Ni2 O1 Ti4 (Fd-3m), (111) facet, slab: large | RPBE | Cl adsorption energy (RPBE): -2.49 eV
Ge2 La1 Mg6 (P4/mmm), (112) facet | RPBE | Cl adsorption energy (RPBE): -2.12 eV
beta-zirconium monosilicide (Cmcm), (010) facet, slab: large | RPBE | Cl adsorption energy (RPBE): -2.08 eV
YZn3 (Pnma), (010) surface, slab: large | RPBE | Cl adsorption energy (RPBE): -2.40 eV | OH adsorption energy (RPBE): -1.90 eV | E_ads(Cl) − E_ads(OH) (RPBE): -0.495 eV